DFT results

Crystal; Symmetry; System; Theory; Remark; Mean electronic dielectric constant ε_∞; Long-wavelength index of refraction (isotropic average)
Sc2CuAgSn2S6; Cm; +2% uniaxial strain along [100], other dimensions held; DFT-PBEsol; doubtful; 11.91; 3.451